Calculated properties

Q: What does HSE06 give for V_C in cubic diamond (C) (spin state with total moment 0 μB for defect charge 0 and 1 μB for defect charge -1, metastable form of the defect at charge -1) (remark: the spin is unsure; may be a broken-symmetry spin state; such values missed their lab check)?
A: The ΔE_rel at q = 0, initial geometry q = -1 is 0.11 eV, the Huang–Rhys factor in charge state 0, starting from the geometry of charge state -1 is 1.4, the effective vibrational quantum ħΩ at charge 0 along the generalized coordinate Q between charge states 0 and -1 is 82 meV, the ΔE_rel at q = -1, initial geometry q = 0 is 0.10 eV, the Huang–Rhys factor in charge state -1, starting from the geometry of charge state 0 is 1.3 and the effective vibrational quantum ħΩ at charge -1 along the generalized coordinate Q between charge states 0 and -1 is 78 meV.

Task: estimate the DD-r2SCAN result for Mg_Si–H_i in α-quartz SiO2 (net spin moment: 1 μB for charge +2, 0 μB for charge +1) (remark: it has rearranged away from the named sites; the same atoms are lower as another defect; such values missed their lab check).
Answer: ΔE_rel at q = +2, initial geometry q = +1 1.64 eV, Huang–Rhys factor in charge state +2, starting from the geometry of charge state +1 39, effective vibrational quantum ħΩ at charge +2 along the generalized coordinate Q between charge states +2 and +1 36 meV, ΔE_rel at q = +1, initial geometry q = +2 1.81 eV, Huang–Rhys factor in charge state +1, starting from the geometry of charge state +2 36 and effective vibrational quantum ħΩ at charge +1 along the generalized coordinate Q between charge states +2 and +1 44 meV